DFT results

- Ba2AuGa3Al4 (space group P-4m2, No. 115), Sr atom occupying a Ba lattice site, 1-in-8 replacement: HSE06 hybrid DFT electronic density of states near the Fermi level (within about 0.4 eV) 0.274 states/eV per atom
- Mn2Co4AlSn (space group C2/m): SOGGA electronic density of states near the Fermi level (within about 0.4 eV) 0.559 states/eV per atom, spin polarisation near the Fermi level 56.60 %, maximum site-projected spin moment 2.860 μB
- Ni2AgZnF8 (space group Cmmm), neutral Ag-on-Ni antisite, 24-atom cell: HSE06 hybrid DFT (remark: not the ground state) electronic density of states near the Fermi level (within about 0.4 eV) 0.001 states/eV per atom, M_tot per cell 5 μB, maximum site-projected spin moment 1.779 μB
- CaGa2Sn (space group Pnma, No. 62): HISS electronic density of states near the Fermi level (within about 0.4 eV) 0.172 states/eV per atom
- Ir3Si (space group I4/mcm, No. 140): DFT (PBEsol) electronic density of states near the Fermi level (within about 0.4 eV) 0.585 states/eV per atom
- Y6As2PTe3 (space group P-1, No. 2), neutral P on the As site, supercell size: 36 atoms: HSE06 hybrid DFT electronic density of states near the Fermi level (within about 0.4 eV) 0.302 states/eV per atom
- TaMo4S6Se4 (space group Cm, No. 8), I atom occupying a Se lattice site (site 2 of 4), 1-in-8 replacement: rVV10 electronic density of states near the Fermi level (within about 0.4 eV) 0.179 states/eV per atom
- Ba4Sc3O10 (space group I4/mmm, No. 139), neutral O vacancy (site 2 of 4), supercell size: 34 atoms: DFT (PBEsol) electronic density of states near the Fermi level (within about 0.4 eV) 0.828 states/eV per atom
- Ta6S11Br (space group P3, No. 143), dopants on mutually distant sites: r2SCAN+D3(BJ)-ATM electronic density of states near the Fermi level (within about 0.4 eV) 0.515 states/eV per atom
- La2NiCu3Si4 (space group P-4m2, No. 115): optB88-vdW electronic density of states near the Fermi level (within about 0.4 eV) 0.350 states/eV per atom
- Mg2Au4AgZn (space group P4/mmm, No. 123), Cu atom occupying a Mg lattice site (14-fold site), 1-in-8 replacement: r2SCAN+SOC electronic density of states near the Fermi level (within about 0.4 eV) 0.275 states/eV per atom
- B2 CoAl (space group Pm-3m, No. 221), Pb atom occupying a Co lattice site, 1-in-16 replacement: PBEsol+SOC electronic density of states near the Fermi level (within about 0.4 eV) 0.547 states/eV per atom, M_tot per cell 3.65 μB, maximum site-projected spin moment 0.304 μB, magnitude of the largest atomic orbital magnetic moment 0.016 μB
- Ba2AgZn4Al3 (space group P-4m2), Pb substituting for Ag, 1 in 4: DFT (PBEsol) electronic density of states near the Fermi level (within about 0.4 eV) 0.535 states/eV per atom
- WMo2VSe8 (space group P3m1, No. 156), neutral Se vacancy (site 5 of 8), supercell size: 36 atoms: r2SCAN+rVV10 electronic density of states near the Fermi level (within about 0.4 eV) 0.146 states/eV per atom, spin polarisation near the Fermi level -18.31 %, M_tot per cell 2.953 μB, maximum site-projected spin moment 1.080 μB
- Ag2CuSnS4 (space group I-4, No. 82), In atom occupying a Sn lattice site, 1-in-4 replacement: AM05 electronic density of states near the Fermi level (within about 0.4 eV) 0.585 states/eV per atom
- YbZn11 (space group I4_1/amd, No. 141), In atom occupying a Zn lattice site (site 1 of 3), 1-in-22 replacement: HISS electronic density of states near the Fermi level (within about 0.4 eV) 0.168 states/eV per atom
- RuAg2Zn5 (space group C2/m), Ga substituting for Zn (next to 4 Ru and 8 Zn), 1 in 20: r2SCAN meta-GGA (remark: doubtful: the average over energy may be far from the value at the Fermi level itself, and can even change the other way) electronic density of states near the Fermi level (within about 0.4 eV) 0.351 states/eV per atom
- Sc8As3SeS4 (space group R-3m, No. 166), Te atom occupying a S lattice site (site 1 of 2), 1-in-8 replacement: DFT-LDA electronic density of states near the Fermi level (within about 0.4 eV) 0.465 states/eV per atom
- LiFePb2O6 (space group R3, No. 146): HSE06 hybrid DFT electronic density of states near the Fermi level (within about 0.4 eV) 0.093 states/eV per atom, spin polarisation near the Fermi level -93.30 %, maximum site-projected spin moment 0.988 μB
- Ta2Ru5As (space group Pbam, No. 55), Nb atom occupying a Ta lattice site, 1-in-8 replacement: DFT-LDA electronic density of states near the Fermi level (within about 0.4 eV) 0.512 states/eV per atom
- Ta2WMo5N8 (space group P3m1, No. 156): AM05 electronic density of states near the Fermi level (within about 0.4 eV) 0.362 states/eV per atom
- SnGeSi (space group P-3m1), neutral Si-on-Sn antisite, 24-atom cell: WC electronic density of states near the Fermi level (within about 0.4 eV) 0.182 states/eV per atom
- HfNbMnCo (space group F-43m, No. 216), neutral Hf on the Mn site, supercell size: 32 atoms: r2SCAN meta-GGA electronic density of states near the Fermi level (within about 0.4 eV) 0.612 states/eV per atom, spin polarisation near the Fermi level 29.53 %, M_tot per cell 8.295 μB, maximum site-projected spin moment 1.362 μB
- monoclinic V6C5 (space group C2/m, No. 12): DFT (PBEsol) electronic density of states near the Fermi level (within about 0.4 eV) 0.466 states/eV per atom
- Mg2ScAs2 (space group P-3m1, No. 164): r2SCAN meta-GGA electronic density of states near the Fermi level (within about 0.4 eV) 0.442 states/eV per atom
- Ba2Zn4AlSn3 (space group P-4m2, No. 115): optB88-vdW electronic density of states near the Fermi level (within about 0.4 eV) 0.299 states/eV per atom
- Ti3MnRh2 (space group P4/mmm, No. 123): r2SCAN meta-GGA electronic density of states near the Fermi level (within about 0.4 eV) 0.701 states/eV per atom
- Sc6P2As3Sb (space group C2/m, No. 12), Sn atom occupying a P lattice site, 1-in-6 replacement: r2SCAN meta-GGA electronic density of states near the Fermi level (within about 0.4 eV) 0.199 states/eV per atom
- Sr2Au3Bi (space group Fmmm), neutral Sr vacancy (13-fold site), 36-atom cell: DFT (PBEsol) electronic density of states near the Fermi level (within about 0.4 eV) 0.308 states/eV per atom
- Mg3GaSn4 (space group Pmmm, No. 47), neutral Sn on the Ga site, supercell size: 32 atoms: r2SCAN meta-GGA electronic density of states near the Fermi level (within about 0.4 eV) 0.425 states/eV per atom
- RhCoHgAl (space group F-43m, No. 216): DFT (PBEsol) electronic density of states near the Fermi level (within about 0.4 eV) 0.889 states/eV per atom, spin polarisation near the Fermi level -17.73 %, maximum site-projected spin moment 0.234 μB
- L12 Fe3Ga (space group Pm-3m): r2SCAN-L electronic density of states near the Fermi level (within about 0.4 eV) 0.526 states/eV per atom, spin polarisation near the Fermi level -40.10 %, maximum site-projected spin moment 2.436 μB; vs experimental value: Fe3Ga (Fm-3m): ordered moment = 2.18 μB (for Fe, 298 K, site D)